Calculated properties

crystal	space group	system	theory	remark	result
MoRh	Cmmm	-	DFT (r2SCAN)	-	density of electronic states g(E) within roughly 0.4 eV on either side of the Fermi level 0.584 states/eV per atom
Ba₆InGaO₁₀	I4̄2m	-	DFT (r2SCAN)	-	density of electronic states g(E) within roughly 0.4 eV on either side of the Fermi level 1.078 states/eV per atom
La₆Sb₃Se₂S	C2/m	-	hybrid DFT (HSE06)	-	density of electronic states g(E) within roughly 0.4 eV on either side of the Fermi level 0.350 states/eV per atom; max. Γ phonon freq. (computed cell) 196.0 cm^-1; alloy formation enthalpy from the P4/mmm parent compounds La₂SbSe and La₂SbS -1.009 meV/atom
NbCr3C4	Pm-3m	-	AM05	-	density of electronic states g(E) within roughly 0.4 eV on either side of the Fermi level 0.866 states/eV per atom; near-EF spin polarization 47.34 %; largest local spin magnetic moment μ_spin 1.394 μ_B
Mg₅CdIr₄Ag₂	I4/mmm	-	DFT (LDA)	-	density of electronic states g(E) within roughly 0.4 eV on either side of the Fermi level 0.393 states/eV per atom
Ga₇P₃N₃Sb	R3m	-	WC	-	density of electronic states g(E) within roughly 0.4 eV on either side of the Fermi level 0.116 states/eV per atom
Ti₆Al₃C₂N	Cm	biaxially strained by -2.4% in the (010) plane	DFT-PBEsol	-	density of electronic states g(E) within roughly 0.4 eV on either side of the Fermi level 0.432 states/eV per atom; total energy per atom referenced to zero strain 16.78 meV/atom; mean in-plane stress (negative in compression) -8.770 GPa
PbNbP2O8	C2/m	-	TM	doubtful: a missing or small moment may come from starting with too little spin, or none	density of electronic states g(E) within roughly 0.4 eV on either side of the Fermi level 0.404 states/eV per atom
PdCu	R3̄m	-	hybrid DFT (HSE06)	-	density of electronic states g(E) within roughly 0.4 eV on either side of the Fermi level 0.385 states/eV per atom
Nb3WO8	Pm-3m	+2.4% uniaxial strain along [111]	DFT (r2SCAN)	-	density of electronic states g(E) within roughly 0.4 eV on either side of the Fermi level 1.085 states/eV per atom; total energy per atom referenced to zero strain 2.303 meV/atom; σ (uniaxial, tension positive) 3.906 GPa
Cs₂K₂Cu₃Ag	Pmm2	-	r²SCAN+SOC	-	density of electronic states g(E) within roughly 0.4 eV on either side of the Fermi level 0.359 states/eV per atom; alloy formation enthalpy from the Pmm2 parent compounds Cs₄Cu₃Ag and K₄Cu₃Ag 14.66 meV/atom
TiVC	I4₁md	-	optB86b-vdW	-	density of electronic states g(E) within roughly 0.4 eV on either side of the Fermi level 0.728 states/eV per atom
Nb₃SeTe₈	C2/m	-	DFT (LDA)	-	density of electronic states g(E) within roughly 0.4 eV on either side of the Fermi level 0.688 states/eV per atom
HfPd₂	Fmmm	-	TM	-	density of electronic states g(E) within roughly 0.4 eV on either side of the Fermi level 0.556 states/eV per atom
Ga₂AlBi₃	Pmm2	using the Ga₂AlSb₃ cell parameters	DFT-PBEsol	-	density of electronic states g(E) within roughly 0.4 eV on either side of the Fermi level 0.068 states/eV per atom
V₃Ta₂TiC₆	P4mm	-	DFT (r2SCAN)	-	density of electronic states g(E) within roughly 0.4 eV on either side of the Fermi level 0.464 states/eV per atom
HfZrSi	Ima2	-	mBEEF	-	density of electronic states g(E) within roughly 0.4 eV on either side of the Fermi level 0.461 states/eV per atom; alloy formation enthalpy from the I4/mcm parent compounds Hf₂Si and Zr₂Si 4.451 meV/atom
TaNb₂Au₆Pb₃	Cmmm	-	DFT-PBEsol	-	density of electronic states g(E) within roughly 0.4 eV on either side of the Fermi level 0.587 states/eV per atom; polycrystalline shear modulus in the Voigt-Reuss-Hill approximation 26.38 GPa; Hill Young's modulus EH 73.39 GPa; Poisson's ratio from the Hill-averaged bulk and shear moduli 0.391; longitudinal sound velocity vl (polycrystalline) 3.119 km s⁻¹; speed of sound (shear waves, polycrystal) 1.319 km s⁻¹
V₃Ag₂	Fmmm	-	DFT-PBEsol	-	density of electronic states g(E) within roughly 0.4 eV on either side of the Fermi level 0.815 states/eV per atom
Mo₃Ni	Pm3̄n	-	hybrid DFT (HSE06)	-	density of electronic states g(E) within roughly 0.4 eV on either side of the Fermi level 0.785 states/eV per atom; max. Γ phonon freq. (computed cell) 250.2 cm^-1
Sc₂ZnIn	P4/mmm	-	SCAN+rVV10	-	density of electronic states g(E) within roughly 0.4 eV on either side of the Fermi level 0.622 states/eV per atom
Sn₄Si₅Ge	Imm2	-	DFT (LDA)	-	density of electronic states g(E) within roughly 0.4 eV on either side of the Fermi level 0.106 states/eV per atom
Mg₃Hf₃NiPd₅	Cmm2	at a pressure of 8 GPa	optB88-vdW	-	density of electronic states g(E) within roughly 0.4 eV on either side of the Fermi level 0.611 states/eV per atom
ZrW₃S₇Se	P3m1	-	rVV10	-	density of electronic states g(E) within roughly 0.4 eV on either side of the Fermi level 0.413 states/eV per atom; polycrystalline shear modulus in the Voigt-Reuss-Hill approximation 33.00 GPa; Hill Young's modulus EH 80.48 GPa; second-order elastic constant C11 148.2 GPa; second-order elastic constant C12 18.68 GPa; second-order elastic constant C13 20.26 GPa
BaSrRh₄Ge₂As₂	Amm2	-	mBEEF	-	density of electronic states g(E) within roughly 0.4 eV on either side of the Fermi level 0.398 states/eV per atom
ZnPdPtSi₂	C2	-	optB86b-vdW	-	density of electronic states g(E) within roughly 0.4 eV on either side of the Fermi level 0.298 states/eV per atom
C15 ZrCr₂	-	-	DFT-PBEsol	-	density of electronic states g(E) within roughly 0.4 eV on either side of the Fermi level 0.837 states/eV per atom
IrPb₂	Fm3̄m	-	DFT (LDA)	-	density of electronic states g(E) within roughly 0.4 eV on either side of the Fermi level 0.461 states/eV per atom; max. Γ phonon freq. (computed cell) 141.2 cm^-1
Ni₂Al₃In	Pn3̄m	-	MS1	doubtful	density of electronic states g(E) within roughly 0.4 eV on either side of the Fermi level 0.385 states/eV per atom
TaTi₂N₃	P6₃mc	-	MS1	-	density of electronic states g(E) within roughly 0.4 eV on either side of the Fermi level 0.467 states/eV per atom
Ti2Mo2SSe7	P3m1	-	DFT-PBEsol	-	density of electronic states g(E) within roughly 0.4 eV on either side of the Fermi level 0.289 states/eV per atom
Pt₃Se₈	R3̄	-	vdW-DF2	-	density of electronic states g(E) within roughly 0.4 eV on either side of the Fermi level 0.696 states/eV per atom